Computed values

Formula & Symmetry & Case & Functional & Remark & Result \\
\hline
ordered K0.5Li0.5HTe & No. 6 & - & LDA+U & - & m_h* (harmonic average over directions) 0.737 m₀ \\
ordered Cd0.5Zn0.5Cl2 & - & 2D sheet, isotropic in-plane strain of +2.4% & DFT-LDA & doubtful & m_h* (harmonic average over directions) 1.161 m₀ \\
GaN2Y & No. 8 & using the InGaN2 cell parameters & DFT (PBEsol) & doubtful & m_h* (harmonic average over directions) 3.089 m₀ \\
BiInSeTe2 & - & 2D sheet & PBE+D3(BJ) & - & m_h* (harmonic average over directions) 0.245 m₀ \\
NbO6ScSr2 & No. 123 & - & DFT (PBEsol) & doubtful & m_h* (harmonic average over directions) 1.428 m₀ \\
ordered Ga0.5Al0.5P & No. 115 & - & TASK & - & m_h* (harmonic average over directions) 0.313 m₀ \\
perovskite BaZrS3 & Pnma & -3% biaxial strain in the (010) plane & DFT (PBE) & - & m_h* (harmonic average over directions) 0.433 m₀ \\
AlN3ScY & No. 107 & - & DFT (PBE) & - & m_h* (harmonic average over directions) 0.410 m₀ \\
BInN2 & No. 31 & - & r2SCAN+rVV10 & - & m_h* (harmonic average over directions) 0.593 m₀ \\
matlockite-type CaFI & P4/nmm & - & r2SCAN+D3(BJ) & - & m_h* (harmonic average over directions) 0.833 m₀ \\
AlGa2In3P6 & No. 21 & - & DFT-LDA & - & m_h* (harmonic average over directions) 0.181 m₀ \\
ordered SrHf0.5Ti0.5O3 & No. 38 & (010) in-plane biaxial strain of -2.4% & DFT (PBE) & - & m_h* (harmonic average over directions) 1.216 m₀ \\
CdCs2O6SSe & No. 160 & pressurized to 3 GPa & DFT (PBEsol) & doubtful & m_h* (harmonic average over directions) 2.281 m₀ \\
phenacite-type Ge3N4 & - & under uniaxial strain of -1.5% in the [0001] direction & DFT (PBE) & doubtful & m_h* (harmonic average over directions) 3.314 m₀ \\
AsNb2O10Ta & No. 6 & - & DFT (r2SCAN) & - & m_h* (harmonic average over directions) 1.721 m₀ \\
GeMg2O4 & No. 164 & under uniaxial strain of +1.6% in the [11-20] direction & DFT (r2SCAN) & doubtful & m_h* (harmonic average over directions) 7.089 m₀ \\
AlIn2N6Sc3 & No. 12 & (001) in-plane biaxial strain of -0.8% & DFT (PBEsol) & - & m_h* (harmonic average over directions) 0.708 m₀; E_strained − E_unstrained 1.861 meV atom⁻¹; mean in-plane stress (negative in compression) -3.197 GPa \\
Al8P7As & Cm & on the lattice of Ga8P7As & DFT (PBEsol) & - & m_h* (harmonic average over directions) 0.236 m₀ \\
Ba2HfPbO6 & P4/mmm & +1.5% biaxial strain in the (001) plane, other dimensions held & SCAN & doubtful & m_h* (harmonic average over directions) 1.572 m₀ \\
ScYO3 & R-3c & at 2.5 GPa & DFT (PBE) & - & m_h* (harmonic average over directions) 0.828 m₀ \\
Na2SrSnO4 & P-6m2 & +0.8% uniaxial strain along [0001] & GLLB-SC & - & m_h* (harmonic average over directions) 2.869 m₀ \\
As3N5 & No. 44 & (100) in-plane biaxial strain of +1.2% & DFT (r2SCAN) & - & m_h* (harmonic average over directions) 1.380 m₀; E_strained − E_unstrained 1.342 meV atom⁻¹; mean in-plane stress (negative in compression) 1.943 GPa \\
O9Pb3Sn2Zr & No. 25 & (001) in-plane biaxial strain of +1% & mBJ & doubtful & m_h* (harmonic average over directions) 0.933 m₀ \\
PbS5Zn4 & No. 160 & - & DFT (PBEsol) & - & m_h* (harmonic average over directions) 0.541 m₀ \\
PbSeTe4Zn4 & No. 160 & - & DFT (PBEsol) & - & m_h* (harmonic average over directions) 0.318 m₀ \\
ordered CuGa0.5Al0.5Te2 & No. 82 & under uniaxial strain of +2.4% in the [100] direction & DFT (PBE) & - & m_h* (harmonic average over directions) 0.146 m₀; E_strained − E_unstrained 2.195 meV atom⁻¹; stress along the uniaxial loading direction (positive for tension) 1.075 GPa \\
C2GaV & No. 156 & - & DFT (PBE) & - & m_h* (harmonic average over directions) 0.789 m₀ \\
HfO6SnZn2 & No. 146 & (11-20) in-plane biaxial strain of +2.4% & DFT (PBEsol) & - & m_h* (harmonic average over directions) 3.533 m₀; E_strained − E_unstrained 10.89 meV atom⁻¹; mean in-plane stress (negative in compression) 6.366 GPa \\
Br12CdCs4Pb3 & No. 229 & (001) in-plane biaxial strain of +1.2% & DFT (r2SCAN) & doubtful & m_h* (harmonic average over directions) 0.337 m₀ \\
GaO6Sc3 & No. 146 & - & r2SCAN+rVV10 & doubtful & m_h* (harmonic average over directions) 1.591 m₀ \\
H2O6TeZr & No. 148 & - & DFT (PBE) & doubtful & m_h* (harmonic average over directions) 1.123 m₀ \\
C2HfSi & No. 186 & - & AM05 & - & m_h* (harmonic average over directions) 1.309 m₀ \\